r²SCAN+D4 gives ordered MoNI0.5Cl2.5 [P-1, triclinic] a net spin moment of 0.00 μ_B/atom.
GGA-PBEsol predicts that NaEuMo2O8 [I-4m2, tetragonal] has a Hubbard-I promotion energy of an f electron into empty conduction states of 8.2 eV.
r²SCAN gives YFe4Si4 [P4/nmm] (no spin) a computed E_gap of 0.00 eV.
r²SCAN predicts that Li2V7O9 [P-1] (remark: the magnetic order is undecided) has a maximum atomic magnetic moment μ_max of 1.91 μ_B, a Js of 0.18 T, an absolute value of the spin polarization at EF of 37 % and an energy change from FM to the most stable non-FM ordering of -281.7 meV per magnetic atom.